GaNi2Y (P63/mmc), neutral nickel antisite on the yttrium site, 32 atoms per supercell by DFT-PBEsol → DOS within ~0.4 eV of E_F 0.667 states/eV per atom
AlNi4Y (Cmmm), neutral aluminum antisite on the yttrium site, 36 atoms per supercell by DFT-HSE06 → DOS within ~0.4 eV of E_F 0.390 states/eV per atom